| formula | symmetry | system | functional | remark | net μ_spin per cell [Bohr magnetons] | max. atomic spin moment m_s [Bohr magnetons] |
|---|---|---|---|---|---|---|
| rhombohedral In3Ga4PAs6 | R3m, no. 160 | point defect V_As^{×} (site 6 of 6), 42-atom host supercell | hybrid DFT (HSE06) | doubtful | 0.500 | 0.087 |